crystal, system, functional, remark, "min. E_seg, E(most stable segregation site) − E(most stable site in bulk Mo) [eV]"
Zn at the Σ17 (530)[001] symmetric tilt grain boundary in bcc Mo, 1.15 solute atoms per nm², RPBE, the same calculation in r2SCAN missed its lab check, -0.43